According to PBEsol on r2SCAN geometries, K diffusion via vacancies in niobium nitride Nb₄N₃ (I4/mmm) (occupying the Nb lattice site, associated with a missing Nb atom) (remark: the same calculation in r2SCAN missed its lab check) has a Q at fixed vacancy concentration of 3.46 eV.